Within GW (G0W0@r2SCAN), tetragonal MgCdSiS4 (space group I-4) is found to have a theoretical electronic band gap of 4.26 eV. Within HSE06, tetragonal KNaSr2Ti2Ta2N8 (space group P4mm) is found to have a theoretical electronic band gap of 1.32 eV.